ScTaCoRu [F-43m] by r2SCAN → orbital-resolved DOS at E_F for Sc 3d (eV⁻¹ per Sc atom) 0.23, orbital-resolved DOS at E_F for Ta 5d (eV⁻¹ per Ta atom) 0.51, orbital-resolved DOS at E_F for Co 3d (eV⁻¹ per Co atom) 0.19, orbital-resolved DOS at E_F for Ru 4d (eV⁻¹ per Ru atom) 0.13
CsInSnBr6 [P312] by HSE06 → computed direct band gap 3.17 eV, computed band gap with SOC 2.87 eV, computed spin-orbit-corrected direct band-gap energy 3.12 eV
C12H12I3N2Sb [P-1] by r²SCAN+rVV10 → avg. Bader charge (N) -1.37 e, avg. Bader charge (H) 0.07 e, avg. Bader charge (C) 0.17 e, avg. Bader charge (Sb) 1.29 e, avg. Bader charge (I) -0.47 e
Li2MgIn [Fm-3m] by r2SCAN → real permittivity ε′ at 633 nm 8.6, imaginary part of the dielectric function at 633 nm 26